First-principles data

## CH3CH(CH3)OH* → CH3CH(CH2)OH* + H* on Ir(111)
rev-vdW-DF2 results
breaking C-H bond distance at the TS: 1.45 Å
magnitude of the imaginary vibrational wavenumber at the saddle point, slab kept rigid: 801 cm-1
transition-state net Bader charge of the adsorbate: 0.12 e
ZPE correction to the forward barrier: -0.13 eV

## CH3C(CH2)N* → CH3C(CH)N* + H* on Co(0001)
rev-vdW-DF2 results
breaking C-H bond distance at the TS: 1.67 Å
magnitude of the imaginary vibrational wavenumber at the saddle point, slab kept rigid: 818 cm-1
transition-state net Bader charge of the adsorbate: -0.98 e
ZPE correction to the forward barrier: -0.14 eV

## CHCHCHCHCHCHCCH* → CHCHCHCHCHCHCC* + H* on Cu(111)
rev-vdW-DF2 results
breaking C-H bond distance at the TS: 1.55 Å
magnitude of the imaginary vibrational wavenumber at the saddle point, slab kept rigid: 1183 cm-1
transition-state net Bader charge of the adsorbate: -1.15 e
ZPE correction to the forward barrier: -0.17 eV

## the reaction Rh(acac)(cod)* → Rh(cyclo[CH2CH2CHCHCH2CHCHCH])(acac)* + H* on Rh(111), acac: acetylacetonate, cod: 1,5-cyclooctadiene
rev-vdW-DF2 results
breaking C-H bond distance at the TS: 1.54 Å
magnitude of the imaginary vibrational wavenumber at the saddle point, slab kept rigid: 825 cm-1
transition-state net Bader charge of the adsorbate: -0.40 e
ZPE correction to the forward barrier: -0.19 eV

## the reaction CH3NC(CH3)NCH2* → CH3NC(CH3)NCH* + H* on Al-terminated RuAl(100)
rev-vdW-DF2 results
breaking C-H bond distance at the TS: 1.92 Å
magnitude of the imaginary vibrational wavenumber at the saddle point, slab kept rigid: 587 cm-1
transition-state net Bader charge of the adsorbate: -1.84 e
ZPE correction to the forward barrier: -0.18 eV

## H atom transfer from adsorbed CH3CH2CH3 to the Si-terminated C54-TiSi2(111) surface, leaving CH3CH2CH2*
rev-vdW-DF2 results
breaking C-H bond distance at the TS: 1.84 Å
magnitude of the imaginary vibrational wavenumber at the saddle point, slab kept rigid: 275 cm-1
transition-state net Bader charge of the adsorbate: -0.70 e
ZPE correction to the forward barrier: -0.14 eV

## the reaction CH2CHCCH2O* + O* → CHCHCCH2O* + OH* on Ru(10-15)
rev-vdW-DF2 results
breaking C-H bond distance at the TS: 1.37 Å
H–O distance in the transition state, forming bond: 1.27 Å
magnitude of the imaginary vibrational wavenumber at the saddle point, slab kept rigid: 1403 cm-1
transition-state net Bader charge of the adsorbate: -1.78 e
ZPE correction to the forward barrier: -0.16 eV

## HCN(ads) → CN(ads) + H(ads) on RhAl(110) with mixed Al/Rh termination
rev-vdW-DF2 results
breaking C-H bond distance at the TS: 1.38 Å
magnitude of the imaginary vibrational wavenumber at the saddle point, slab kept rigid: 451 cm-1
transition-state net Bader charge of the adsorbate: -0.51 e
ZPE correction to the forward barrier: -0.15 eV

## the reaction HCO* → CO* + H* on Si-terminated PtSi(011) (axes b < a < c)
rev-vdW-DF2 results
breaking C-H bond distance at the TS: 1.66 Å
magnitude of the imaginary vibrational wavenumber at the saddle point, slab kept rigid: 785 cm-1
transition-state net Bader charge of the adsorbate: -0.80 e
ZPE correction to the forward barrier: -0.18 eV

## CHCHCHCHCC* → CHCCHCHCC* + H* on Mo(110)
rev-vdW-DF2 results
breaking C-H bond distance at the TS: 1.45 Å
magnitude of the imaginary vibrational wavenumber at the saddle point, slab kept rigid: 744 cm-1
transition-state net Bader charge of the adsorbate: -2.36 e
ZPE correction to the forward barrier: -0.10 eV

## C2H4* → CH2CH* + H* on the Si-terminated CoSi2(111) surface
rev-vdW-DF2 results
breaking C-H bond distance at the TS: 1.48 Å
magnitude of the imaginary vibrational wavenumber at the saddle point, slab kept rigid: 713 cm-1
transition-state net Bader charge of the adsorbate: -1.16 e
ZPE correction to the forward barrier: -0.14 eV

## the reaction Ni(iPr-dad)* → Ni(CH3CH(CH3)NCHCHNC(CH3)CH3)* + H* on Al/Ni-terminated NiAl(110), iPr-dad: 1,4-diisopropyl-1,4-diazabutadiene
rev-vdW-DF2 results
breaking C-H bond distance at the TS: 1.67 Å
magnitude of the imaginary vibrational wavenumber at the saddle point, slab kept rigid: 619 cm-1
transition-state net Bader charge of the adsorbate: -1.07 e
ZPE correction to the forward barrier: -0.21 eV

## the reaction CH2C* → CHC* + H* on Si-terminated NiSi2(111)
rev-vdW-DF2 results
breaking C-H bond distance at the TS: 1.48 Å
magnitude of the imaginary vibrational wavenumber at the saddle point, slab kept rigid: 938 cm-1
transition-state net Bader charge of the adsorbate: -1.07 e
ZPE correction to the forward barrier: -0.20 eV

## *CCHCHCHO + *O → *CCHCHCO + *OH on W(110)
rev-vdW-DF2 results
breaking C-H bond distance at the TS: 1.52 Å
H–O distance in the transition state, forming bond: 1.26 Å
magnitude of the imaginary vibrational wavenumber at the saddle point, slab kept rigid: 1459 cm-1
transition-state net Bader charge of the adsorbate: -2.77 e
ZPE correction to the forward barrier: -0.15 eV

## C2H2(ads) → CHC(ads) + H(ads) on IrAl(110) with mixed Al/Ir termination
rev-vdW-DF2 results
breaking C-H bond distance at the TS: 1.43 Å
magnitude of the imaginary vibrational wavenumber at the saddle point, slab kept rigid: 907 cm-1
transition-state net Bader charge of the adsorbate: -0.70 e
ZPE correction to the forward barrier: -0.19 eV

## CH4* → CH3* + H* on Ru/Si-terminated RuSi(110) with the CsCl structure
rev-vdW-DF2 results
breaking C-H bond distance at the TS: 1.68 Å
magnitude of the imaginary vibrational wavenumber at the saddle point, slab kept rigid: 666 cm-1
transition-state net Bader charge of the adsorbate: -0.16 e
ZPE correction to the forward barrier: -0.10 eV

## the reaction CH3N(CH3)CH2CN(CH)CH3* → CH3N(CH2)CH2CN(CH)CH3* + H* on Al/Co-terminated CoAl(110)
rev-vdW-DF2 results
breaking C-H bond distance at the TS: 1.45 Å
magnitude of the imaginary vibrational wavenumber at the saddle point, slab kept rigid: 851 cm-1
transition-state net Bader charge of the adsorbate: -0.97 e
ZPE correction to the forward barrier: -0.16 eV

## H loss from CH3NH2* to give CH2NH2* and H* on the Si-terminated (210) facet of TiSi (axis convention b < c < a)
rev-vdW-DF2 results
breaking C-H bond distance at the TS: 1.69 Å
magnitude of the imaginary vibrational wavenumber at the saddle point, slab kept rigid: 884 cm-1
transition-state net Bader charge of the adsorbate: -0.38 e
ZPE correction to the forward barrier: -0.18 eV

## elementary step cyclo[C(CH)CCHCHCH]* → cyclo[C(C)CCHCHCH]* + H* on the Al/Sc-terminated Al3Sc(111) surface
rev-vdW-DF2 results
breaking C-H bond distance at the TS: 1.64 Å
magnitude of the imaginary vibrational wavenumber at the saddle point, slab kept rigid: 1114 cm-1
transition-state net Bader charge of the adsorbate: -3.22 e
ZPE correction to the forward barrier: -0.16 eV

## elementary step cyclo[CCHCHCHCH]_ads → cyclo[CCCHCHCH]_ads + H_ads at the Al-terminated Al3Ti(110) surface
rev-vdW-DF2 results
breaking C-H bond distance at the TS: 1.39 Å
magnitude of the imaginary vibrational wavenumber at the saddle point, slab kept rigid: 625 cm-1
transition-state net Bader charge of the adsorbate: -2.08 e
ZPE correction to the forward barrier: -0.18 eV

## formation of CH2CC* and H* from CH2CCH* on the Mo/N-terminated β-Mo2N(001) slab
rev-vdW-DF2 results
remark: the program warned about an electronic state
breaking C-H bond distance at the TS: 1.55 Å
magnitude of the imaginary vibrational wavenumber at the saddle point, slab kept rigid: 754 cm-1
transition-state net Bader charge of the adsorbate: -1.30 e
ZPE correction to the forward barrier: -0.10 eV

## reaction Ta(N(CH3)2)* → Ta(CH3NCH2)* + H* on Al-terminated Al3Ta(110)
rev-vdW-DF2 results
remark: the barrier may be too low, as DFT didn't follow the whole path
breaking C-H bond distance at the TS: 1.54 Å
magnitude of the imaginary vibrational wavenumber at the saddle point, slab kept rigid: 924 cm-1
transition-state net Bader charge of the adsorbate: -0.85 e
ZPE correction to the forward barrier: -0.13 eV

## reaction Ni(CH2CHCH2)2(a) → Ni(CH2CHCH2)(CH2CHCH)(a) + H(a) on δ-Ni2Si(100), Ni termination, b < a < c axis convention
rev-vdW-DF2 results
breaking C-H bond distance at the TS: 1.81 Å
magnitude of the imaginary vibrational wavenumber at the saddle point, slab kept rigid: 675 cm-1
transition-state net Bader charge of the adsorbate: -0.57 e
ZPE correction to the forward barrier: -0.14 eV

## *CH3CH(C)NCHCNC(CH2)CH2 + *O → *CH3CH(C)NCHCNC(CH)CH2 + *OH on Ni(111)
rev-vdW-DF2 results
breaking C-H bond distance at the TS: 1.54 Å
H–O distance in the transition state, forming bond: 1.20 Å
magnitude of the imaginary vibrational wavenumber at the saddle point, slab kept rigid: 1499 cm-1
transition-state net Bader charge of the adsorbate: -2.05 e
ZPE correction to the forward barrier: -0.19 eV

## dissociation of adsorbed CH3O to adsorbed HCHO and H on Sc/Si-terminated ScSi(010) (unit cell with c < a < b)
rev-vdW-DF2 results
breaking C-H bond distance at the TS: 1.93 Å
magnitude of the imaginary vibrational wavenumber at the saddle point, slab kept rigid: 617 cm-1
transition-state net Bader charge of the adsorbate: -1.25 e
ZPE correction to the forward barrier: -0.21 eV

## CHCHCHCCH* → CHCCHCHC* + H* on the Si-terminated NbSi2(10-12) surface
rev-vdW-DF2 results
breaking C-H bond distance at the TS: 1.54 Å
magnitude of the imaginary vibrational wavenumber at the saddle point, slab kept rigid: 1116 cm-1
transition-state net Bader charge of the adsorbate: -3.09 e
ZPE correction to the forward barrier: -0.17 eV

## reaction W((CH3)3CN)2(N(CH3)2)2* → W((CH3)3CN)2(CH3NCH2)(N(CH3)2)* + H* on Si-terminated tetragonal WSi2(112)
rev-vdW-DF2 results
breaking C-H bond distance at the TS: 1.54 Å
magnitude of the imaginary vibrational wavenumber at the saddle point, slab kept rigid: 857 cm-1
transition-state net Bader charge of the adsorbate: -0.90 e
ZPE correction to the forward barrier: -0.20 eV

## reaction Co(Me-amd)2* → Co(CH3NC(CH3)NCH2)(Me-amd)* + H* on Co/Si-terminated CoSi(100) precovered with 6.4 Cl per nm², 1.56 nm² cell, Me-amd: N,N'-dimethylacetamidinate
rev-vdW-DF2 results
breaking C-H bond distance at the TS: 1.67 Å
magnitude of the imaginary vibrational wavenumber at the saddle point, slab kept rigid: 876 cm-1
transition-state net Bader charge of the adsorbate: -0.51 e
ZPE correction to the forward barrier: -0.19 eV

## CH3N* → CH2N* + H* on the Si-terminated TaSi2(10-12) surface
rev-vdW-DF2 results
remark: the surface itself rearranges
breaking C-H bond distance at the TS: 1.65 Å
magnitude of the imaginary vibrational wavenumber at the saddle point, slab kept rigid: 871 cm-1
transition-state net Bader charge of the adsorbate: -1.53 e
ZPE correction to the forward barrier: -0.17 eV